DFT results

## C40 tantalum digermanide
HSE06 hybrid DFT results
density of states N(E) averaged over approximately EF ± 0.2 eV: 0.297 states/eV per atom

## trigonal Mg-Pd-Ga compound Mg3Pd4Ga2 (#164), -2.4% biaxial strain in the (0001) plane
MACE-MPA-0 (machine-learned potential) results
ΔE vs. the undeformed cell: 13.06 meV per atom
half-trace of the in-plane stress tensor (compression negative): -5.707 GPa

## CrRu3 (Pmmn)
HSE06 hybrid DFT results
theoretical electronic band gap: 0.0 eV

## orthorhombic Cu2TiSe2Te (#44), on the lattice of Cu2SnSe2Te
r2SCAN meta-GGA results
mean nearest-neighbour distance: 2.477 Å
average distance from the Ti site to its 4 nearest neighbors: 2.562 Å

## rhombohedral Ti-Ag compound TiAg (#166)
PBEsol+SOC results
density of states N(E) averaged over approximately EF ± 0.2 eV: 1.298 states/eV per atom
energy relative to the P4/mmm phase: 68.07 meV per atom

## CrRu5Si4 (P4/mmm)
r2SCAN meta-GGA results
remark: not the ground state
theoretical electronic band gap: 0.0 eV

## tetragonal cobalt tin fluoride CoSnF6 (#87), spins alternating (110) planes
r2SCAN meta-GGA results
magnetic moment per atom: 0.0 μB per atom

## monoclinic Au-Cu-Sn compound Au2CuSn4 (#12), +4.5% biaxial strain in the (010) plane, other dimensions held
DFT (PBEsol) results
remark: doubtful
ΔE vs. the undeformed cell: 39.41 meV per atom